Computed values

crystal	symmetry	system	theory	remark	theoretical electronic band gap [eV]
TaVB4	P6/mmm	(11-20) surface, 9.1 Å film	DFT-HSE06	-	0.0
L21 TiPd₂In	-	(110) face, 11.2 Å film	DFT-HSE06	-	0.0
Sb3Te4	Cmmm	-	AM05	-	0.0
LaCuIn₂	Cmcm, no. 63	-	DFT-HSE06	-	0.0
GaAlBAs3	Cm	(010) surface, 5.6 Å film	WC	-	0.2
YScHg4	P-1	-	DFT-r2SCAN	-	0.0
ScCuOS	R3̄m, no. 166	(112̄0) face, 9.0 Å film	r2SCAN+rVV10	-	1.2
Pd₅Sn	C2/m, no. 12	(100) face, 12.4 Å film	DFT-HSE06	-	0.0
ZrMn₂B₂	I4/mmm, no. 139	(100) face, 10.1 Å film	HISS	-	0.0
V₂Fe₃Si	P6₃/mmc, no. 194	-	r2SCAN+rVV10	-	0.0
EuCuGa₃	I4mm, no. 107	(100) face, 4.2 Å film	DFT-HSE06	not the ground state	0.0
K₂CdO₂	Pbcn, no. 60	-	DFT-HSE06	-	2.7
BaPd2Ga	Pmmn	(100) surface, 8.7 Å film	DFT-HSE06	-	0.0
IrRh₅Pt₂Al₈	Fmmm, no. 69	-	DFT-PBEsol	-	0.0
CrB₄	Pnnm, no. 58	(001) face, 4.2 Å film	DFT-PBEsol	-	0.0
H2P2ZrO6	P-3	sheet, 2 layers	r2SCAN+D3(BJ)	-	5.2
ZnInPS	R3m, no. 160	(112̄0) face, 16.0 Å film	r2SCAN+D3(BJ)	-	1.8
Mg₂Cd₃Se₂Te₃	Imm2, no. 44	-	r2SCAN+rVV10	-	1.5
HgTl2SnI4	C2/m	(010) surface, 9.3 Å film	HSE12s	-	2.8
MnNiSn	P63/mmc	(11-20) surface, 4.3 Å film	r2SCAN+rVV10	-	0.0
NbPtSe₂Te₂	-	two-dimensional crystal	WC	-	0.0
Ti₆MoCo₅	Cmmm, no. 65	(010) face, 18.8 Å film	HISS	-	0.0
In2GaPSb2	I-4m2	(100) surface, 6.6 Å film	HISS	-	0.7
CrTi₂TaN₄	P2/m, no. 10	-	DFT-r2SCAN	-	0.0